- monoclinic ZrK2CsCl8 in P2/m: r2SCAN+rVV10 band centre from the valence band top (filled shells, Cl 3p) -2.31 eV
- KHgPaCl6 in P-31c: r2SCAN+rVV10 band centre from the valence band top (filled shells, Pa 5f) -3.00 eV, electrons per atom (filled shells, Cl 3p) 5.3, band centre from the valence band top (filled shells, Cl 3p) -3.24 eV
- C8H7KS2 in P21/c: r2SCAN+rVV10 band centre from the valence band top (filled shells, S 3p) -1.79 eV
- monoclinic Pu2K3SbTe6 in C2/m: r2SCAN+rVV10 band centre from the valence band top (filled shells, Sb 5s) -8.41 eV, electrons per atom (filled shells, Sb 5p) 2.5, electrons per atom (filled shells, Te 5s) 1.7, band centre from the valence band top (filled shells, Te 5s) -10.36 eV, electrons per atom (filled shells, Te 5p) 4.6, band centre from the valence band top (filled shells, Te 5p) -1.83 eV
- CsAsSe3 in P21: r2SCAN+rVV10 band centre from the valence band top (filled shells, Se 4p) -2.26 eV
- InRhI6 in C2: r2SCAN+rVV10 band centre from the valence band top (filled shells, I 5p) -2.01 eV
- monoclinic Hg3PbBr8 in C2/m: r2SCAN+rVV10 band centre from the valence band top (filled shells, Br 4p) -1.97 eV
- FrTlMnCl4 in P21/m: r2SCAN+U+rVV10 band centre from the valence band top (filled shells, Cl 3p) -1.88 eV
- monoclinic MgAgYTe3 in P2_1/m: r2SCAN+rVV10 band centre from the valence band top (filled shells, Te 5p) -2.43 eV
- KIn5Cl6 in C2/m: r2SCAN+rVV10 band centre from the valence band top (filled shells, Cl 3p) -3.43 eV
- rhombohedral ordered Ba0.5Ca0.5InCl3 in R3: r2SCAN+rVV10 band centre from the valence band top (filled shells, Cl 3p) -2.52 eV
- orthorhombic SnMgBa2Se5 in Cmc2_1: r2SCAN+rVV10 band centre from the valence band top (filled shells, Se 4p) -1.75 eV
- LiYAsH in P4/nmm: DFT (r2SCAN) band centre from the valence band top (filled shells, H 1s) -4.62 eV
- LaTiSe3 in Pnma: DFT (r2SCAN) band centre from the valence band top (filled shells, Se 4p) -3.20 eV
- tetragonal InRbS2 in I4/mcm: r2SCAN+rVV10 band centre from the valence band top (filled shells, S 3p) -1.44 eV
- SrPbMnCl6 in P-31c: r2SCAN+U+rVV10 band centre from the valence band top (filled shells, Cl 3p) -2.11 eV